Computed values

r²SCAN run on TaBe3 [R-3m, rhombohedral] finished: spin polarisation of the current, negative for the minority spin = 0.00 %, lowest plasma frequency of any direction = 3.21 eV, highest plasma frequency of any direction = 3.74 eV, resistivity times mean free path = 18.8 10⁻¹⁶ Ω m², resistivity times mean free path, along the best axis = 17.5 10⁻¹⁶ Ω m², resistivity times mean free path, along the worst axis = 22.1 10⁻¹⁶ Ω m²
r²SCAN+rVV10 run on Sn5SbTe4 [I4/mmm, tetragonal] finished: spin polarisation of the current, negative for the minority spin = 0.00 %, root-mean-square Fermi velocity = 6.49 10⁵ m/s, lowest plasma frequency of any direction = 2.46 eV, resistivity times mean free path = 36.7 10⁻¹⁶ Ω m², resistivity times mean free path, along the best axis = 30.9 10⁻¹⁶ Ω m², resistivity times mean free path, along the worst axis = 58.3 10⁻¹⁶ Ω m²
r²SCAN run on YSc2Sb [Cmcm] finished: spin polarisation of the current, negative for the minority spin = 0.00 %, lowest plasma frequency of any direction = 0.88 eV, highest plasma frequency of any direction = 1.18 eV, resistivity times mean free path = 72.7 10⁻¹⁶ Ω m², resistivity times mean free path, along the best axis = 60.7 10⁻¹⁶ Ω m², resistivity times mean free path, along the worst axis = 96.8 10⁻¹⁶ Ω m²
r²SCAN run on A15 Nb3Rh finished: spin polarisation of the current, negative for the minority spin = 0.00 %, lowest plasma frequency of any direction = 3.84 eV, highest plasma frequency of any direction = 3.84 eV, resistivity times mean free path = 14.8 10⁻¹⁶ Ω m², resistivity times mean free path, along the best axis = 14.8 10⁻¹⁶ Ω m², resistivity times mean free path, along the worst axis = 14.8 10⁻¹⁶ Ω m²
r²SCAN+rVV10 run on BaCu2As2 [I4/mmm, tetragonal] finished: spin polarisation of the current, negative for the minority spin = 0.00 %, root-mean-square Fermi velocity = 5.38 10⁵ m/s, lowest plasma frequency of any direction = 3.23 eV, resistivity times mean free path = 15.7 10⁻¹⁶ Ω m², resistivity times mean free path, along the best axis = 13.2 10⁻¹⁶ Ω m², resistivity times mean free path, along the worst axis = 25.2 10⁻¹⁶ Ω m²
r²SCAN run on W4Ni2C [Fd-3m, cubic] finished: spin polarisation of the current, negative for the minority spin = 0.00 %, lowest plasma frequency of any direction = 3.58 eV, highest plasma frequency of any direction = 3.58 eV, resistivity times mean free path = 14.3 10⁻¹⁶ Ω m², resistivity times mean free path, along the best axis = 14.3 10⁻¹⁶ Ω m², resistivity times mean free path, along the worst axis = 14.3 10⁻¹⁶ Ω m²
r²SCAN+rVV10 run on YNi2Ga2 [P4/nmm, tetragonal] finished: spin polarisation of the current, negative for the minority spin = 0.00 %, root-mean-square Fermi velocity = 4.66 10⁵ m/s, lowest plasma frequency of any direction = 3.59 eV, resistivity times mean free path = 11.1 10⁻¹⁶ Ω m², resistivity times mean free path, along the best axis = 9.1 10⁻¹⁶ Ω m², resistivity times mean free path, along the worst axis = 19.9 10⁻¹⁶ Ω m²
r²SCAN+rVV10 run on CsCl-type MgRh [Pm-3m, cubic] finished: spin polarisation of the current, negative for the minority spin = 0.00 %, root-mean-square Fermi velocity = 8.12 10⁵ m/s, lowest plasma frequency of any direction = 7.25 eV, resistivity times mean free path = 7.7 10⁻¹⁶ Ω m², resistivity times mean free path, along the best axis = 7.7 10⁻¹⁶ Ω m², resistivity times mean free path, along the worst axis = 7.7 10⁻¹⁶ Ω m²
r²SCAN run on ruthenium tetraboride [Pmmn, orthorhombic] finished: spin polarisation of the current, negative for the minority spin = 0.00 %, lowest plasma frequency of any direction = 1.77 eV, highest plasma frequency of any direction = 3.53 eV, resistivity times mean free path = 49.9 10⁻¹⁶ Ω m², resistivity times mean free path, along the best axis = 26.9 10⁻¹⁶ Ω m², resistivity times mean free path, along the worst axis = 89.9 10⁻¹⁶ Ω m²
r²SCAN+rVV10 run on BaGa [R-3m, rhombohedral] finished: spin polarisation of the current, negative for the minority spin = 0.00 %, root-mean-square Fermi velocity = 3.65 10⁵ m/s, lowest plasma frequency of any direction = 1.46 eV, resistivity times mean free path = 77.6 10⁻¹⁶ Ω m², resistivity times mean free path, along the best axis = 70.0 10⁻¹⁶ Ω m², resistivity times mean free path, along the worst axis = 99.2 10⁻¹⁶ Ω m²
r²SCAN run on Ti2ZnN [P63/mmc] finished: spin polarisation of the current, negative for the minority spin = 0.00 %, lowest plasma frequency of any direction = 2.64 eV, highest plasma frequency of any direction = 4.01 eV, resistivity times mean free path = 14.9 10⁻¹⁶ Ω m², resistivity times mean free path, along the best axis = 12.2 10⁻¹⁶ Ω m², resistivity times mean free path, along the worst axis = 26.9 10⁻¹⁶ Ω m²
r²SCAN run on NaCaPt4 [F-43m, cubic] finished: spin polarisation of the current, negative for the minority spin = 0.00 %, lowest plasma frequency of any direction = 4.41 eV, highest plasma frequency of any direction = 4.41 eV, resistivity times mean free path = 17.5 10⁻¹⁶ Ω m², resistivity times mean free path, along the best axis = 17.5 10⁻¹⁶ Ω m², resistivity times mean free path, along the worst axis = 17.5 10⁻¹⁶ Ω m²
r²SCAN+rVV10 run on NbAl3 [Pm-3m] finished: spin polarisation of the current, negative for the minority spin = 0.00 %, root-mean-square Fermi velocity = 6.31 10⁵ m/s, lowest plasma frequency of any direction = 5.76 eV, resistivity times mean free path = 9.9 10⁻¹⁶ Ω m², resistivity times mean free path, along the best axis = 9.9 10⁻¹⁶ Ω m², resistivity times mean free path, along the worst axis = 9.9 10⁻¹⁶ Ω m²
r²SCAN+rVV10 run on HgIn4Te2Se [P2/m] finished: spin polarisation of the current, negative for the minority spin = 0.00 %, root-mean-square Fermi velocity = 6.70 10⁵ m/s, lowest plasma frequency of any direction = 3.76 eV, resistivity times mean free path = 22.1 10⁻¹⁶ Ω m², resistivity times mean free path, along the best axis = 19.6 10⁻¹⁶ Ω m², resistivity times mean free path, along the worst axis = 23.9 10⁻¹⁶ Ω m²
r²SCAN run on Ti2VPd [P4/mmm, tetragonal] finished: spin polarisation of the current, negative for the minority spin = 0.00 %, lowest plasma frequency of any direction = 2.35 eV, highest plasma frequency of any direction = 3.18 eV, resistivity times mean free path = 15.7 10⁻¹⁶ Ω m², resistivity times mean free path, along the best axis = 14.0 10⁻¹⁶ Ω m², resistivity times mean free path, along the worst axis = 20.6 10⁻¹⁶ Ω m²
r²SCAN run on BaTaSe3 [P63/mmc, hexagonal] finished: spin polarisation of the current, negative for the minority spin = 0.00 %, lowest plasma frequency of any direction = 1.49 eV, highest plasma frequency of any direction = 3.36 eV, resistivity times mean free path = 49.3 10⁻¹⁶ Ω m², resistivity times mean free path, along the best axis = 27.7 10⁻¹⁶ Ω m², resistivity times mean free path, along the worst axis = 80.5 10⁻¹⁶ Ω m²
r²SCAN run on Cu3In [P63/mmc, hexagonal] finished: spin polarisation of the current, negative for the minority spin = 0.00 %, lowest plasma frequency of any direction = 7.96 eV, highest plasma frequency of any direction = 8.36 eV, resistivity times mean free path = 8.3 10⁻¹⁶ Ω m², resistivity times mean free path, along the best axis = 7.7 10⁻¹⁶ Ω m², resistivity times mean free path, along the worst axis = 8.7 10⁻¹⁶ Ω m²
r²SCAN run on Li3Sr3Ag [Imm2, orthorhombic] finished: spin polarisation of the current, negative for the minority spin = 0.00 %, lowest plasma frequency of any direction = 3.13 eV, highest plasma frequency of any direction = 3.71 eV, resistivity times mean free path = 22.4 10⁻¹⁶ Ω m², resistivity times mean free path, along the best axis = 19.5 10⁻¹⁶ Ω m², resistivity times mean free path, along the worst axis = 25.1 10⁻¹⁶ Ω m²
r²SCAN run on MAX-phase Zr2InN finished: spin polarisation of the current, negative for the minority spin = 0.00 %, lowest plasma frequency of any direction = 3.50 eV, highest plasma frequency of any direction = 3.80 eV, resistivity times mean free path = 18.3 10⁻¹⁶ Ω m², resistivity times mean free path, along the best axis = 17.2 10⁻¹⁶ Ω m², resistivity times mean free path, along the worst axis = 19.0 10⁻¹⁶ Ω m²
r²SCAN run on Hf2GaSb3 [P-4m2] finished: spin polarisation of the current, negative for the minority spin = 0.00 %, lowest plasma frequency of any direction = 2.15 eV, highest plasma frequency of any direction = 4.78 eV, resistivity times mean free path = 20.8 10⁻¹⁶ Ω m², resistivity times mean free path, along the best axis = 15.3 10⁻¹⁶ Ω m², resistivity times mean free path, along the worst axis = 74.9 10⁻¹⁶ Ω m²
r²SCAN run on ZrNiIr [Imma, orthorhombic] finished: spin polarisation of the current, negative for the minority spin = 0.00 %, lowest plasma frequency of any direction = 3.74 eV, highest plasma frequency of any direction = 3.98 eV, resistivity times mean free path = 10.5 10⁻¹⁶ Ω m², resistivity times mean free path, along the best axis = 9.7 10⁻¹⁶ Ω m², resistivity times mean free path, along the worst axis = 11.5 10⁻¹⁶ Ω m²
r²SCAN run on Ni2Zn3Si [Fd-3m] finished: spin polarisation of the current, negative for the minority spin = 0.00 %, lowest plasma frequency of any direction = 4.85 eV, highest plasma frequency of any direction = 4.85 eV, resistivity times mean free path = 13.2 10⁻¹⁶ Ω m², resistivity times mean free path, along the best axis = 13.2 10⁻¹⁶ Ω m², resistivity times mean free path, along the worst axis = 13.2 10⁻¹⁶ Ω m²
r²SCAN+rVV10 run on Y5TeSe4 [C2/m] finished: spin polarisation of the current, negative for the minority spin = 0.00 %, root-mean-square Fermi velocity = 6.04 10⁵ m/s, lowest plasma frequency of any direction = 3.75 eV, resistivity times mean free path = 16.6 10⁻¹⁶ Ω m², resistivity times mean free path, along the best axis = 14.9 10⁻¹⁶ Ω m², resistivity times mean free path, along the worst axis = 21.0 10⁻¹⁶ Ω m²
r²SCAN run on Ti2W2C3 [R-3m] finished: spin polarisation of the current, negative for the minority spin = 0.00 %, lowest plasma frequency of any direction = 3.68 eV, highest plasma frequency of any direction = 5.25 eV, resistivity times mean free path = 12.0 10⁻¹⁶ Ω m², resistivity times mean free path, along the best axis = 10.4 10⁻¹⁶ Ω m², resistivity times mean free path, along the worst axis = 17.4 10⁻¹⁶ Ω m²
r²SCAN run on Li3AuTl2 [P3m1, trigonal] finished: spin polarisation of the current, negative for the minority spin = 0.00 %, lowest plasma frequency of any direction = 5.78 eV, highest plasma frequency of any direction = 6.82 eV, resistivity times mean free path = 13.2 10⁻¹⁶ Ω m², resistivity times mean free path, along the best axis = 11.2 10⁻¹⁶ Ω m², resistivity times mean free path, along the worst axis = 14.4 10⁻¹⁶ Ω m²
r²SCAN+rVV10 run on BaPd2Ge [Pmmn, orthorhombic] finished: spin polarisation of the current, negative for the minority spin = 0.00 %, root-mean-square Fermi velocity = 5.90 10⁵ m/s, lowest plasma frequency of any direction = 0.99 eV, resistivity times mean free path = 22.7 10⁻¹⁶ Ω m², resistivity times mean free path, along the best axis = 14.9 10⁻¹⁶ Ω m², resistivity times mean free path, along the worst axis = 198.3 10⁻¹⁶ Ω m²
r²SCAN+rVV10 run on GeSbTe3 [R3m, rhombohedral] finished: spin polarisation of the current, negative for the minority spin = 0.00 %, root-mean-square Fermi velocity = 6.05 10⁵ m/s, lowest plasma frequency of any direction = 3.18 eV, resistivity times mean free path = 20.5 10⁻¹⁶ Ω m², resistivity times mean free path, along the best axis = 17.9 10⁻¹⁶ Ω m², resistivity times mean free path, along the worst axis = 29.2 10⁻¹⁶ Ω m²
r²SCAN+rVV10 run on Zr2Co2Zn [Immm] finished: spin polarisation of the current, negative for the minority spin = 0.00 %, root-mean-square Fermi velocity = 3.27 10⁵ m/s, lowest plasma frequency of any direction = 2.33 eV, resistivity times mean free path = 17.7 10⁻¹⁶ Ω m², resistivity times mean free path, along the best axis = 12.7 10⁻¹⁶ Ω m², resistivity times mean free path, along the worst axis = 27.9 10⁻¹⁶ Ω m²
r²SCAN run on TaRu3 [Pm-3m, cubic] finished: spin polarisation of the current, negative for the minority spin = 0.00 %, lowest plasma frequency of any direction = 7.90 eV, highest plasma frequency of any direction = 7.90 eV, resistivity times mean free path = 5.0 10⁻¹⁶ Ω m², resistivity times mean free path, along the best axis = 5.0 10⁻¹⁶ Ω m², resistivity times mean free path, along the worst axis = 5.0 10⁻¹⁶ Ω m²
r²SCAN run on RuPt3 [P4/nmm, tetragonal] finished: spin polarisation of the current, negative for the minority spin = 0.00 %, lowest plasma frequency of any direction = 4.82 eV, highest plasma frequency of any direction = 7.64 eV, resistivity times mean free path = 5.5 10⁻¹⁶ Ω m², resistivity times mean free path, along the best axis = 4.5 10⁻¹⁶ Ω m², resistivity times mean free path, along the worst axis = 10.1 10⁻¹⁶ Ω m²
r²SCAN run on RuPt8 [I4/mmm] finished: spin polarisation of the current, negative for the minority spin = 31 %, lowest plasma frequency of any direction = 5.90 eV, highest plasma frequency of any direction = 6.21 eV, resistivity times mean free path = 7.7 10⁻¹⁶ Ω m², resistivity times mean free path, along the best axis = 7.1 10⁻¹⁶ Ω m², resistivity times mean free path, along the worst axis = 8.0 10⁻¹⁶ Ω m²
r²SCAN run on Sr2Ru3Ga [R-3m] finished: spin polarisation of the current, negative for the minority spin = -35 %, lowest plasma frequency of any direction = 3.52 eV, highest plasma frequency of any direction = 4.95 eV, resistivity times mean free path = 12.7 10⁻¹⁶ Ω m², resistivity times mean free path, along the best axis = 10.4 10⁻¹⁶ Ω m², resistivity times mean free path, along the worst axis = 22.6 10⁻¹⁶ Ω m²